Computed values

## F in place of one Si atom 0.6 Å below the Si-terminated C54-TiSi2(111) surface, axes a < b < c, F relaxes off the site
rev-vdW-DF2 results
remark: the clean surface is partly reconstructed
height of F relative to the top atomic plane of the clean surface: -0.30 Å
off-center displacement of F: 1.17 Å
d_min(F–Ti): 2.00 Å
Bader effective charge of F: -0.77 e
maximum relaxation distance of any host atom: 0.28 Å

## 4H-SiC [P63mc], interstitial H, 4H polytype, charge +1, no free-carrier scattering, 1e20 defects/cm³, averaged over directions
r²SCAN + T-matrix and Boltzmann transport results
remark: this method missed its lab check on dopants that give free carriers; the defect's scattering is probably a little low; rough, as an atom is too loosely held to be harmonic
κ_L (300 K, massless defect, IFC perturbation only): 231 W m-1 K-1

## amorphous form of InGaZnO₄, O atom (bonded to 2 In, 1 Ga and 1 Zn; 3.10 Å from the defect) at interstitial H (charge +1; as a hydroxyl; nearest metals Zn at 2.2 Å, Zn at 2.4 Å, In at 2.5 Å, Ga at 2.7 Å and Ga at 2.8 Å)
HSE06 on r²SCAN geometries results
remark: such values missed their lab check; a learned potential made the glass
electric quadrupole coupling constant C_Q of the O-17 nucleus: 2.75 MHz

## exchange reaction GaF₃(g) + AlI₃(g) → GaF₂I(g) + AlFI₂(g)
PW6B95-D3(BJ)//ωB97X-D3(BJ) results
remark: not checked against measurements
Δ_rH(298 K): -82.6 kJ/mol

## Mo (110), bare, (1-ethyl-1,4-cyclohexadiene)(ethylbenzene)ruthenium adsorbed, 1.12 nm² cell
transition-state theory on r²SCAN+rVV10 results
remark: crowded by its periodic images; the adsorbed molecule has a nearly broken bond
Arrhenius activation energy of molecular desorption at 250 °C: 4.70 eV
log10 of the attempt frequency for molecular desorption in s⁻¹ at 250 °C: 18.5
log10(k_des/s⁻¹) for molecular desorption at 150 °C: -37.5
log10(k_des/s⁻¹) for molecular desorption at 250 °C: -26.8
log10(k_des/s⁻¹) for molecular desorption at 350 °C: -19.5
log10(k_des/s⁻¹) for molecular desorption at 450 °C: -14.3

## polar Pca2₁ phase of ZrO₂ with 6.25 cat.% Ce, (111) film at -3% biaxial strain, one quasi-random Zr30Ce2O64 cell, uniform polarization reversal through the tetragonal structure
r²SCAN+rVV10 results
remark: this method missed its lab check; real films switch at far lower fields
forward-switching intrinsic E_c, from the steepest gradient of the energy–polarization path: 11.4 MV/cm
intrinsic coercive field from the maximum slope of the switching path, backward: 8.4 MV/cm

## O2 adsorbed on Ir(111) precovered with 3.1 acac per nm², 1.61 nm² cell, acac: acetylacetonate
optB88-vdW//rev-vdW-DF2 results
remark: the same calculation in rev-vdW-DF2 missed its lab check on clean surfaces; the layer rearranges into a lower form than its reference; an adsorbed state may be short-lived; the layer has a lower arrangement that the search missed; the search may have missed a lower arrangement of the layer; the clean surface's cell may differ in width
adsorption energy relative to that on the clean surface (positive = destabilized): 0.12 eV

## gaseous CNMe⁺, doublet, cation of: methyl isocyanide
ωB97X-D3(BJ) results
shortest distance between bonded carbon and nitrogen atoms: 1.134 Å
maximum C–N bond length: 1.451 Å
C–H bond length: 1.090 Å